We ran ωB97M-V/C-PCM//B3LYP-D4 on the aqueous cleavage of the Si-N bond of Si(NHSiH3)2(OH)-NHSiH3 (a cluster model of silicon nitride) by the HO2⁻ anion with its O-O bond intact (extra explicit waters: 3, etchant: 1 M, mechanism: associative) (remark: this method missed its lab check; ωB97M-V's Si-N barriers are far below those from measured etch rates) and found that its Δ‡G at 25 °C (greatest increase from the reactants or any preceding local minimum) is 59.2 kJ/mol and its log10(k_Eyring/s⁻¹) per bond at 25 °C with 1 mol/L etchant is 2.4.

We ran DFT (r2SCAN) on interstitial F at the As core of the perfect 60° dislocation in GaAs (F-43m) (Burgers vector 1/2⟨110⟩, line along ⟨110⟩, glide plane (111), core structure: glide set, with a 5/7 ring and a single period, one defect per 16.0 Å of line) and found that its distance between fluorine and its closest atom in the bulk, charge -1 is 2.30 Å and its net charge on the fluorine atom from Löwdin population analysis, for the bulk defect with total charge -1 is -0.52 e.

We ran PBEsol on r2SCAN geometries on a substitutional Mn impurity at the Au site (Mn_Au) in AuAl2 (gold dialuminide) (Fm-3m) (chemical potentials bounded by the elemental phases or spontaneous vacancy formation, competing compounds not considered) (remark: not checked against measurements) and found that its heat of solution of bulk manganese at the Au-rich limit is 2.18 eV and its heat of solution of bulk manganese at the Al-rich limit is 0.82 eV.

We ran r2SCAN+rVV10 on acetic acid adsorbed on Pt(111), with a quarter layer of O in fcc hollows (2×2) (coverage 0.94 per nm², intact) (remark: at best metastable, as a reacted form is lower in r2SCAN+rVV10) and found that its q_ads (Bader, net) is 0.11 e and its adsorption-induced work function change is -1.00 eV.

We ran LAK on r2SCAN geometries on a Zn atom (bonded to 4 O; 3.35 Å from the defect) at an O vacancy with one H 3.0 Å away (charge -1; as H on metal; the missing O was bonded to 1 Ga and 2 Zn; the metals nearest to the vacant site are Ga at 1.6 Å, Zn at 1.7 Å, Zn at 2.0 Å, Zn at 3.0 Å and Zn at 3.2 Å) in a-InGaZnO (In:Ga:Zn = 5:1:3) (remark: such values missed their lab check; a learned potential made the glass; it may ionize in a larger cell; metals trap two of the electrons, and in HSE06 such forms are almost never as stable as charge +1) and found that its electric quadrupole interaction constant C_Q(⁶⁷Zn) is 17.2 MHz.

When a substitutional Al impurity at the Y site adjacent to a substitutional N impurity at the O site (Al_Y–N_O) in cubic yttrium sesquioxide (Ia-3) (charge 0, spin 1/2, on the Y site with 6 O at a mean 2.28 Å, about C1 symmetry, nucleus: Y with 5 O at 2.17 to 2.36 Å and 1 N at 2.56 Å, 2.56 Å from the atom with the most spin) is calculated with PBEsol on HSE06 geometries, the ∫(ρ↑ − ρ↓) dV over the atom's Voronoi cell is 0.021 electrons.

When a substitutional Si impurity at the Hf site (Si_Hf) in HfZrO4 (hafnium zirconate) (Pc) (total magnetization (μB): 1 for q = -1, 0 for q = -2) is calculated with DD-r2SCAN, the transition level ε(−/2−) measured from the VBM is 5.54 eV and the transition level ε(−/2−) measured down from the CBM is 0.79 eV.

We ran RPBE//rev-vdW-DF2 on adsorbed (CH3)3CNH2 on the ruthenium (0001) surface already bearing 1.9 methylcyclopentadienyl groups per square nanometer (supercell area of 1.59 nm²) (remark: the same calculation in rev-vdW-DF2 missed its lab check on clean surfaces) and found that its adsorption energy E_ads (negative = bound) is 0.11 eV.